{"compound": "Fm-3m TiN(100) on Ia-3 Sc2O3(100)", "method": "r2SCAN+rVV10 with HSE06 band edges", "remark": "this method failed a lab check: a barrier's change between two metals on one substrate", "φBn [eV]": 2.04, "φBp [eV]": 3.65}
{"compound": "tetragonal La2O2Te (103) with a fcc Al (110) overlayer", "method": "r2SCAN+rVV10 with HSE06 band edges", "remark": "this method failed a lab check: a barrier's change between two metals on one substrate", "φBn [eV]": 0.902, "φBp [eV]": 1.72}
{"compound": "In2AsP (001) contacted by Hf", "method": "r2SCAN with HSE06 band edges", "remark": "this method failed a lab check: a barrier's change between two contacts on one III–V crystal; this method failed a lab check: a barrier's change between two nitrides or other such compounds on Si or Ge", "φBn [eV]": -0.112, "φBp [eV]": 0.863}
{"compound": "zinc-blende ZnTe (110) with a fcc Pt (111) overlayer, fit 2", "method": "r2SCAN+rVV10 with HSE06 band edges", "remark": "this method failed a lab check: a barrier's change between two metals on one substrate", "φBn [eV]": 0.955, "φBp [eV]": 1.08}
{"compound": "Ge (110) contacted by K", "method": "r2SCAN with HSE06 band edges", "φBn [eV]": 0.652, "φBp [eV]": 0.000242}
{"compound": "Rh (111) contact to MoSe2 monolayer", "method": "r2SCAN+rVV10 with HSE06 band edges", "remark": "this method failed a lab check: a barrier's change between two contacts, against spectra", "φBn [eV]": 0.920, "φBp [eV]": 0.885}
{"compound": "PtSi on AlP(110)", "method": "r2SCAN with HSE06 band edges", "remark": "this method failed a lab check: a barrier's change between two contacts on one III–V crystal; this method failed a lab check: a barrier's change between two nitrides or other such compounds on Si or Ge", "φBn [eV]": 0.893, "φBp [eV]": 1.36}
{"compound": "cubic BaSnO3 (100) with a fcc Pd (100) overlayer", "method": "r2SCAN+rVV10 with HSE06 band edges", "remark": "this method failed a lab check: a barrier's change between two metals on one substrate", "φBn [eV]": 0.338, "φBp [eV]": 2.25}
{"compound": "tetragonal Ba2CaWO6 (001) with a hexagonal Sr (10-11) overlayer", "method": "r2SCAN+rVV10 with HSE06 band edges", "remark": "this method failed a lab check: a barrier's change between two metals on one substrate", "φBn [eV]": 0.0445, "φBp [eV]": 4.20}
{"compound": "hexagonal LaBr3 (10-10) with a bcc K (110) overlayer", "method": "r2SCAN+rVV10 with HSE06 band edges", "remark": "this method failed a lab check: a barrier's change between two metals on one substrate", "φBn [eV]": 0.529, "φBp [eV]": 3.87}
{"compound": "Pmmn Ag3Sn(100) on Fd-3m MgRh2O4(111)", "method": "r2SCAN+rVV10 with HSE06 band edges", "remark": "this method failed a lab check: a barrier's change between two metals on one substrate", "φBn [eV]": 1.66, "φBp [eV]": 1.46}
{"compound": "zinc-blende AlSb (110) with a CsCl-type NdHg (110) overlayer", "method": "r2SCAN+rVV10 with HSE06 band edges", "remark": "this method failed a lab check: a barrier's change between two metals on one substrate; 4f levels left out", "φBn [eV]": 0.734, "φBp [eV]": 0.821}